w-ZnO with 4.17% Ge and 4.17% compensating vacancies on the cation sublattice, no applied stress, one SQS realization with cell contents Zn44Ge2O48
functional: LDA
remark: not checked against measurements
low-frequency dielectric constant for E ⊥ c, clamped cell: 9.48
static dielectric constant along c at fixed strain: 10.90

GaN (wurtzite), Mg content 25% and Mo content 8.33% of cation sites, no applied stress, one SQS realization with cell contents Ga32Mg12Mo4N48
functional: HSE06
remark: not checked against measurements
low-frequency dielectric constant for E ⊥ c, clamped cell: 11.64
static dielectric constant along c at fixed strain: 12.89

wurtzite AlN doped with 25% Er on the cation sites, no applied stress, one SQS realization with cell contents Al36Er12N48
functional: r2SCAN
low-frequency dielectric constant for E ⊥ c, clamped cell: 9.42
static dielectric constant along c at fixed strain: 11.97

wurtzite AlN with Li on 12.5% of the cation sites and Si on 25% of the cation sites, stress-free, one quasi-random Al30Si12Li6N48 cell
functional: HSE06
low-frequency dielectric constant for E ⊥ c, clamped cell: 8.18
static dielectric constant along c at fixed strain: 9.59

wurtzite AlN doped with 33.3% La on the cation sites, (0001) growth plane, +1% biaxial strain, disorder represented by a single quasi-random Al32La16N48 supercell
functional: PBEsol
remark: not checked against measurements
low-frequency dielectric constant for E ⊥ c, clamped cell: 16.87
static dielectric constant along c at fixed strain: 19.06

wurtzite AlN with Zn on 8.33% of the cation sites and Si on 8.33% of the cation sites, (0001) film at 0% biaxial strain, one quasi-random Al40Zn4Si4N48 cell
functional: r2SCAN
remark: not checked against measurements
low-frequency dielectric constant for E ⊥ c, clamped cell: 8.16
static dielectric constant along c at fixed strain: 9.57

AlN (wurtzite), Zn content 12.5% and Mo content 4.17% of cation sites, no applied stress, one SQS realization with cell contents Al40Zn6Mo2N48
functional: LDA
remark: the gap is narrow, which makes responses unsure
low-frequency dielectric constant for E ⊥ c, clamped cell: 9.82
static dielectric constant along c at fixed strain: 12.54

wurtzite AlN doped with 16.7% La on the cation sites, no applied stress, one SQS realization with cell contents Al40La8N48
functional: HSE06
low-frequency dielectric constant for E ⊥ c, clamped cell: 10.90
static dielectric constant along c at fixed strain: 12.90

GaN (wurtzite), Zn content 8.33% and Hf content 8.33% of cation sites, (0001) growth plane, -2% biaxial strain, disorder represented by a single quasi-random Ga40Zn4Hf4N48 supercell
functional: r2SCAN
remark: not checked against measurements
low-frequency dielectric constant for E ⊥ c, clamped cell: 9.72
static dielectric constant along c at fixed strain: 11.70

wurtzite AlN doped with 8.33% La on the cation sites, no applied stress, one SQS realization with cell contents Al44La4N48
functional: LDA
low-frequency dielectric constant for E ⊥ c, clamped cell: 9.85
static dielectric constant along c at fixed strain: 11.85

wurtzite BeO with Mg on 25% of the cation sites, stress-free, one quasi-random Be36Mg12O48 cell
functional: LDA
remark: not checked against measurements
low-frequency dielectric constant for E ⊥ c, clamped cell: 7.34
static dielectric constant along c at fixed strain: 8.86
εxx^∞ (x ⊥ c): 3.09
electronic contribution-only relative permittivity ε∞,33, 3 ∥ c: 3.14

wurtzite GaN in which Zn replaces 8.33% of the cations and O replaces 8.33% of the anions, no applied stress, one SQS realization with cell contents Ga44Zn4N44O4
functional: LDA
remark: not checked against measurements
low-frequency dielectric constant for E ⊥ c, clamped cell: 9.84
static dielectric constant along c at fixed strain: 10.86

AlN (wurtzite), Ca content 4.17% and Ge content 4.17% of cation sites, no applied stress, one SQS realization with cell contents Al44Ca2Ge2N48
functional: r2SCAN
low-frequency dielectric constant for E ⊥ c, clamped cell: 8.06
static dielectric constant along c at fixed strain: 9.50

wurtzite Al0.75Sc0.25N with Gd on 12.5% of the cation sites, stress-free, one quasi-random Al30Sc12Gd6N48 cell
functional: r2SCAN+rVV10
low-frequency dielectric constant for E ⊥ c, clamped cell: 10.19
static dielectric constant along c at fixed strain: 14.27

AlN (wurtzite), Ga content 12.5% and Y content 12.5% of cation sites, no applied stress, one SQS realization with cell contents Al36Ga6Y6N48
functional: r2SCAN+rVV10
low-frequency dielectric constant for E ⊥ c, clamped cell: 9.09
static dielectric constant along c at fixed strain: 10.86

AlN (wurtzite), Mg content 25% and V content 12.5% of cation sites, no applied stress, one SQS realization with cell contents Al30Mg12V6N48
functional: HSE06
low-frequency dielectric constant for E ⊥ c, clamped cell: 9.86
static dielectric constant along c at fixed strain: 12.38

AlN (wurtzite), Be content 8.33% and Hf content 8.33% of cation sites, no applied stress, one SQS realization with cell contents Al40Be4Hf4N48
functional: r2SCAN
low-frequency dielectric constant for E ⊥ c, clamped cell: 8.76
static dielectric constant along c at fixed strain: 14.42

wurtzite GaN with Lu on 33.3% of the cation sites, (0001) film at 0% biaxial strain, one quasi-random Ga32Lu16N48 cell
functional: r2SCAN
remark: not checked against measurements
low-frequency dielectric constant for E ⊥ c, clamped cell: 10.51
static dielectric constant along c at fixed strain: 12.98

wurtzite GaN with Sc on 4.17% of the cation sites, stress-free, one quasi-random Ga46Sc2N48 cell
functional: HSE06
remark: not checked against measurements
low-frequency dielectric constant for E ⊥ c, clamped cell: 9.41
static dielectric constant along c at fixed strain: 10.52

w-GaN with 12.5% Ti and 4.17% compensating vacancies on the cation sublattice, no applied stress, one SQS realization with cell contents Ga40Ti6N48
functional: LDA
remark: not checked against measurements
low-frequency dielectric constant for E ⊥ c, clamped cell: 10.59
static dielectric constant along c at fixed strain: 11.77

wurtzite GaN with Li on 12.5% of the cation sites and Ta on 12.5% of the cation sites, stress-free, one quasi-random Ga36Li6Ta6N48 cell
functional: LDA
remark: not checked against measurements; the gap is narrow, which makes responses unsure
low-frequency dielectric constant for E ⊥ c, clamped cell: 12.15
static dielectric constant along c at fixed strain: 22.35

AlN (wurtzite), Ca content 4.17% and Ta content 2.08% of cation sites, no applied stress, one SQS realization with cell contents Al45Ca2TaN48
functional: PBEsol
low-frequency dielectric constant for E ⊥ c, clamped cell: 8.69
static dielectric constant along c at fixed strain: 10.52

wurtzite ZnO doped with 58.3% Mg on the cation sites, no applied stress, one SQS realization with cell contents Mg28Zn20O48
functional: HSE06
remark: not checked against measurements
low-frequency dielectric constant for E ⊥ c, clamped cell: 6.35
static dielectric constant along c at fixed strain: 7.47

GaN (wurtzite), Li content 12.5% and Ti content 25% of cation sites, no applied stress, one SQS realization with cell contents Ga30Ti12Li6N48
functional: r2SCAN+rVV10
remark: not checked against measurements
low-frequency dielectric constant for E ⊥ c, clamped cell: 11.43
static dielectric constant along c at fixed strain: 16.18